First-principles data

Compound, Symmetry, Case, Functional, Remark, Result
rhombohedral KSmS2(10-14) slab, R-3m, "S termination above KSm, from the bulk band edges", HSE06, 4f levels left out, E_vac − E_CBM 2.31 eV
MnP-type PdSi, Pnma, "neutral silicon vacancy, in the silicon-rich limit", r2SCAN, -, formation energy before relaxation 0.90 eV; ΔM_tot 0.0 Bohr magnetons
Cs2CrCl4, I4/mmm, "(101) surface, ending in half a plane of Cl over Cs", r2SCAN+rVV10, -, "Cr magnetic moment (topmost sites, within atomic spheres) 3.42 Bohr magnetons"
SrAs2O6, P-31m, "Nd on Sr's site, in the growth that favours it most", r2SCAN with HSE06 band edges, -, defect formation enthalpy with the Fermi energy at midgap -0.02 eV